Calculated properties

## SnSi4CGe4 (P1)
PET-MAD-S 1.6 (machine-learned potential) results
polycrystalline shear modulus in the Voigt-Reuss-Hill approximation: 59.30 GPa
modulus of elasticity (Hill average): 145.4 GPa
highest Gamma-point phonon wavenumber of the calculated cell: 683.2 cm⁻¹
alloy formation enthalpy from the I-4 parent compounds Si5CGe4 and Sn5CGe4: 10.54 meV/atom
Hill-averaged Poisson ratio: 0.226
Vickers hardness (empirical model): 8.954 GPa

## Hf2Co2Zn (Immm)
PET-OMat-S (machine-learned potential) results
polycrystalline shear modulus in the Voigt-Reuss-Hill approximation: 42.34 GPa
modulus of elasticity (Hill average): 115.9 GPa
Hill-averaged Poisson ratio: 0.369
longitudinal sound velocity v_l (polycrystalline): 4.202 km s⁻¹
shear sound speed (polycrystalline): 1.915 km s⁻¹
elastic-constant Debye temperature T_D: 257.5 K

## Co5Pd3 (R3m)
MACE-MPA-0 (machine-learned potential) results
polycrystalline shear modulus in the Voigt-Reuss-Hill approximation: 77.05 GPa
modulus of elasticity (Hill average): 202.2 GPa
single-crystal elastic constant C11: 309.8 GPa
single-crystal elastic constant C12: 133.2 GPa
single-crystal elastic constant C13: 98.80 GPa
single-crystal elastic constant C33: 332.6 GPa

## Y4Au4SiGe3 (Cm)
GGA-PBEsol results
polycrystalline shear modulus in the Voigt-Reuss-Hill approximation: 53.86 GPa
modulus of elasticity (Hill average): 138.1 GPa
highest Gamma-point phonon wavenumber of the calculated cell: 309.1 cm⁻¹
alloy formation enthalpy from the P63mc parent compounds YAuSi and YAuGe: 1.025 meV/atom
Hill-averaged Poisson ratio: 0.282
longitudinal sound velocity v_l (polycrystalline): 4.310 km s⁻¹

## CaZrO3 (R3c)
MACE-MPA-0+D3(BJ) (machine-learned potential) results
polycrystalline shear modulus in the Voigt-Reuss-Hill approximation: 65.53 GPa
modulus of elasticity (Hill average): 170.5 GPa
single-crystal elastic constant C11: 259.3 GPa
single-crystal elastic constant C12: 120.4 GPa
single-crystal elastic constant C13: 96.34 GPa
single-crystal elastic constant C33: 174.4 GPa
observed: CaZrO3 (Pnma): Young's modulus = 180 GPa (ceramic)

## KLiZnTe2 (I-4m2)
PET-OMat-S (machine-learned potential) results
polycrystalline shear modulus in the Voigt-Reuss-Hill approximation: 8.13 GPa
modulus of elasticity (Hill average): 21.45 GPa
single-crystal elastic constant C11: 47.85 GPa
single-crystal elastic constant C12: 5.53 GPa
single-crystal elastic constant C13: 9.97 GPa
single-crystal elastic constant C33: 33.54 GPa

## BaZn2O3 (Immm)
GAM results
polycrystalline shear modulus in the Voigt-Reuss-Hill approximation: 44.75 GPa
modulus of elasticity (Hill average): 117.0 GPa
Hill-averaged Poisson ratio: 0.307

## K5RbBr6 (Cm)
HSE results
polycrystalline shear modulus in the Voigt-Reuss-Hill approximation: 7.00 GPa
modulus of elasticity (Hill average): 17.94 GPa
alloy formation enthalpy from the R3m parent compounds RbBr and KBr: 0.694 meV/atom
Hill-averaged Poisson ratio: 0.281
longitudinal sound velocity v_l (polycrystalline): 2.884 km s⁻¹
shear sound speed (polycrystalline): 1.591 km s⁻¹

## FeCo4Ga5 (P4/mmm)
PET-OMat-S (machine-learned potential) results
polycrystalline shear modulus in the Voigt-Reuss-Hill approximation: 68.16 GPa
modulus of elasticity (Hill average): 180.7 GPa
single-crystal elastic constant C11: 219.9 GPa
single-crystal elastic constant C12: 154.7 GPa
single-crystal elastic constant C13: 144.0 GPa
single-crystal elastic constant C33: 231.7 GPa

## Ag7AuSn (Imm2)
SevenNet-l3i5 (machine-learned potential) results
polycrystalline shear modulus in the Voigt-Reuss-Hill approximation: 13.93 GPa
modulus of elasticity (Hill average): 39.66 GPa
highest Gamma-point phonon wavenumber of the calculated cell: 128.1 cm⁻¹
alloy formation enthalpy from the I4/mmm parent compounds Au8Sn and Ag8Sn: -12.30 meV/atom
Hill-averaged Poisson ratio: 0.423
longitudinal sound velocity v_l (polycrystalline): 3.152 km s⁻¹

## ZrSn2S2Se4 (Cm)
PET-MAD-S 1.6+D3(BJ) (machine-learned potential) results
polycrystalline shear modulus in the Voigt-Reuss-Hill approximation: 19.56 GPa
modulus of elasticity (Hill average): 49.48 GPa
Hill-averaged Poisson ratio: 0.265

## CaMn2NP (Cmcm)
PET-OMat-S (machine-learned potential) results
polycrystalline shear modulus in the Voigt-Reuss-Hill approximation: 78.03 GPa
modulus of elasticity (Hill average): 195.4 GPa
Hill-averaged Poisson ratio: 0.252
longitudinal sound velocity v_l (polycrystalline): 6.840 km s⁻¹
shear sound speed (polycrystalline): 3.938 km s⁻¹
elastic-constant Debye temperature T_D: 555.6 K

## Ca3SiN3 (R-3)
PET-OMAD-S (machine-learned potential) results
polycrystalline shear modulus in the Voigt-Reuss-Hill approximation: 71.60 GPa
modulus of elasticity (Hill average): 172.4 GPa
single-crystal elastic constant C11: 161.9 GPa
single-crystal elastic constant C12: 48.07 GPa
single-crystal elastic constant C13: 64.57 GPa
single-crystal elastic constant C33: 203.7 GPa

## Y3GeTe2 (C2/m)
PET-OMat-S (machine-learned potential) results
polycrystalline shear modulus in the Voigt-Reuss-Hill approximation: 33.85 GPa
modulus of elasticity (Hill average): 85.15 GPa
Hill-averaged Poisson ratio: 0.258
longitudinal sound velocity v_l (polycrystalline): 4.223 km s⁻¹
shear sound speed (polycrystalline): 2.413 km s⁻¹
elastic-constant Debye temperature T_D: 261.9 K

## Zr4N3O (Cmmm)
SevenNet-0 (machine-learned potential) results
polycrystalline shear modulus in the Voigt-Reuss-Hill approximation: 76.62 GPa
modulus of elasticity (Hill average): 208.4 GPa
highest Gamma-point phonon wavenumber of the calculated cell: 449.1 cm⁻¹
Hill-averaged Poisson ratio: 0.360
longitudinal sound velocity v_l (polycrystalline): 6.995 km s⁻¹
shear sound speed (polycrystalline): 3.270 km s⁻¹

## Sr2PoS (P4/mmm)
HSE results
polycrystalline shear modulus in the Voigt-Reuss-Hill approximation: 24.48 GPa
modulus of elasticity (Hill average): 60.36 GPa
alloy formation enthalpy from the Fm-3m parent compounds SrPo and SrS: 150.2 meV/atom
Hill-averaged Poisson ratio: 0.233
longitudinal sound velocity v_l (polycrystalline): 3.729 km s⁻¹
shear sound speed (polycrystalline): 2.200 km s⁻¹

## Fe3Co2Ni5 (P3m1)
SevenNet-l3i5 (machine-learned potential) results
polycrystalline shear modulus in the Voigt-Reuss-Hill approximation: 88.19 GPa
modulus of elasticity (Hill average): 233.7 GPa
single-crystal elastic constant C11: 362.0 GPa
single-crystal elastic constant C12: 192.6 GPa
single-crystal elastic constant C13: 120.8 GPa
single-crystal elastic constant C33: 412.9 GPa

## LaPd4In2 (I4/mmm)
MACE-MPA-0 (machine-learned potential) results
polycrystalline shear modulus in the Voigt-Reuss-Hill approximation: 33.28 GPa
modulus of elasticity (Hill average): 89.55 GPa
single-crystal elastic constant C11: 150.8 GPa
single-crystal elastic constant C12: 83.14 GPa
single-crystal elastic constant C13: 62.04 GPa
single-crystal elastic constant C33: 153.4 GPa

## BeCdSe2 (I-42d)
GGA-PBEsol results
polycrystalline shear modulus in the Voigt-Reuss-Hill approximation: 29.00 GPa
modulus of elasticity (Hill average): 75.68 GPa
single-crystal elastic constant C11: 95.64 GPa
single-crystal elastic constant C12: 53.49 GPa
single-crystal elastic constant C13: 51.57 GPa

## ZrTi2Ir2RhIn3 (Amm2)
PET-MAD-S 1.6 (machine-learned potential) results
polycrystalline shear modulus in the Voigt-Reuss-Hill approximation: 52.03 GPa
modulus of elasticity (Hill average): 139.1 GPa
highest Gamma-point phonon wavenumber of the calculated cell: 252.3 cm⁻¹
alloy formation enthalpy from the P-62m parent compounds Zr3Ir2RhIn3 and Ti3Ir2RhIn3: 16.71 meV/atom
Hill-averaged Poisson ratio: 0.337
longitudinal sound velocity v_l (polycrystalline): 4.440 km s⁻¹

## TaWMo2 (Immm)
PET-OMAD-S (machine-learned potential) results
polycrystalline shear modulus in the Voigt-Reuss-Hill approximation: 90.37 GPa
modulus of elasticity (Hill average): 241.8 GPa
Hill-averaged Poisson ratio: 0.338
longitudinal sound velocity v_l (polycrystalline): 5.046 km s⁻¹
shear sound speed (polycrystalline): 2.497 km s⁻¹
elastic-constant Debye temperature T_D: 331.5 K

## Nb2Mn3Al (P6_3/mmc)
SevenNet-0 (machine-learned potential) results
polycrystalline shear modulus in the Voigt-Reuss-Hill approximation: 45.07 GPa
modulus of elasticity (Hill average): 125.0 GPa
single-crystal elastic constant C11: 251.9 GPa
single-crystal elastic constant C12: 144.9 GPa
single-crystal elastic constant C13: 146.8 GPa
single-crystal elastic constant C33: 270.9 GPa

## Ti5MoC6 (C2/m)
PET-OMat-S (machine-learned potential) results
polycrystalline shear modulus in the Voigt-Reuss-Hill approximation: 179.1 GPa
modulus of elasticity (Hill average): 438.6 GPa
Hill-averaged Poisson ratio: 0.225
longitudinal sound velocity v_l (polycrystalline): 9.537 km s⁻¹
shear sound speed (polycrystalline): 5.684 km s⁻¹
elastic-constant Debye temperature T_D: 864.6 K

## Ag8Cu (R-3)
PET-MAD-S 1.6 (machine-learned potential) results
polycrystalline shear modulus in the Voigt-Reuss-Hill approximation: 31.67 GPa
modulus of elasticity (Hill average): 85.08 GPa
single-crystal elastic constant C11: 146.5 GPa
single-crystal elastic constant C12: 68.25 GPa
single-crystal elastic constant C13: 58.30 GPa
single-crystal elastic constant C33: 151.6 GPa

## aluminium sulphide (Al2S3) (I4_1md)
GGA-PBEsol results
polycrystalline shear modulus in the Voigt-Reuss-Hill approximation: 18.97 GPa
modulus of elasticity (Hill average): 47.25 GPa
single-crystal elastic constant C11: 78.15 GPa
single-crystal elastic constant C12: 11.29 GPa
single-crystal elastic constant C13: 12.61 GPa
single-crystal elastic constant C33: 53.19 GPa

## Hf3ZnGa3 (C2/m)
PET-OMat-S (machine-learned potential) results
polycrystalline shear modulus in the Voigt-Reuss-Hill approximation: 63.47 GPa
modulus of elasticity (Hill average): 161.3 GPa
Hill-averaged Poisson ratio: 0.271
longitudinal sound velocity v_l (polycrystalline): 4.356 km s⁻¹
shear sound speed (polycrystalline): 2.442 km s⁻¹
elastic-constant Debye temperature T_D: 308.4 K

## rubidium manganese trichloride (RbMnCl3) (P4/mbm)
PET-OMat-S (machine-learned potential) results
remark: not the ground state
polycrystalline shear modulus in the Voigt-Reuss-Hill approximation: 15.79 GPa
modulus of elasticity (Hill average): 40.76 GPa
single-crystal elastic constant C11: 52.71 GPa
single-crystal elastic constant C12: 20.42 GPa
single-crystal elastic constant C13: 23.21 GPa
single-crystal elastic constant C33: 53.33 GPa

## SrCaPI (R3m)
PET-OMAD-S+D3(BJ) (machine-learned potential) results
polycrystalline shear modulus in the Voigt-Reuss-Hill approximation: 23.18 GPa
modulus of elasticity (Hill average): 57.32 GPa
single-crystal elastic constant C11: 72.49 GPa
single-crystal elastic constant C12: 19.93 GPa
single-crystal elastic constant C13: 22.47 GPa
single-crystal elastic constant C33: 53.89 GPa

## InGa5Sb3Bi2As (Pmm2)
PET-MAD-S 1.6 (machine-learned potential) results
polycrystalline shear modulus in the Voigt-Reuss-Hill approximation: 27.07 GPa
modulus of elasticity (Hill average): 67.90 GPa
highest Gamma-point phonon wavenumber of the calculated cell: 237.3 cm⁻¹
alloy formation enthalpy from the Pmm2 parent compounds InGa5Sb3As3 and InGa5Sb3Bi3: 7.588 meV/atom
Hill-averaged Poisson ratio: 0.254
longitudinal sound velocity v_l (polycrystalline): 3.659 km s⁻¹

## FePtNi5 (R3m)
MACE-MPA-0 (machine-learned potential) results
polycrystalline shear modulus in the Voigt-Reuss-Hill approximation: 85.20 GPa
modulus of elasticity (Hill average): 224.2 GPa
single-crystal elastic constant C11: 349.2 GPa
single-crystal elastic constant C12: 150.8 GPa
single-crystal elastic constant C13: 119.6 GPa
single-crystal elastic constant C33: 347.2 GPa

## Ti5AlSb2 (I4/mcm)
PET-OMAD-S (machine-learned potential) results
polycrystalline shear modulus in the Voigt-Reuss-Hill approximation: 61.06 GPa
modulus of elasticity (Hill average): 155.8 GPa
single-crystal elastic constant C11: 222.8 GPa
single-crystal elastic constant C12: 86.95 GPa
single-crystal elastic constant C13: 58.80 GPa
single-crystal elastic constant C33: 194.9 GPa

## ordered Ta0.5Nb0.5Mo (P4/mmm)
PET-MAD-S 1.6 (machine-learned potential) results
polycrystalline shear modulus in the Voigt-Reuss-Hill approximation: 71.16 GPa
modulus of elasticity (Hill average): 186.8 GPa
single-crystal elastic constant C11: 291.7 GPa
single-crystal elastic constant C12: 103.4 GPa
single-crystal elastic constant C13: 104.4 GPa
single-crystal elastic constant C33: 288.8 GPa